Simulation summary

Crystal	Functional	Remark	Result
Er3Si5/AlGaAs2 (110) interface	r2SCAN with HSE06 band edges	this method failed a lab check: a barrier's change between two contacts on one III–V crystal; this method failed a lab check: a barrier's change between two nitrides or other such compounds on Si or Ge; 4f levels left out	n-type Schottky barrier height 1.26 eV; p-type Schottky barrier height 0.48 eV
ScIn3 on CdZnTe2(110)	r2SCAN with HSE06 band edges	this method failed its lab check	n-type Schottky barrier height 0.50 eV